Simulation summary

Formula; Case; Method; Remark; Interatomic distance of the O-Rh bond (adsorbate to substrate) [Å]; Vertical position with respect to the top non-H surface atom prior to adsorption [Å]
clean (111) surface of rhodium; "O atom (bonded to 3 Rh of the surface; one of 2 alike) of the adsorbed product of the step O2 → O* + O* (O2 dissociates at its O-O bond), adsorbed at an areal density of 1.01/nm²"; r2SCAN+rVV10; the product may have lower forms; 1.98; 1.3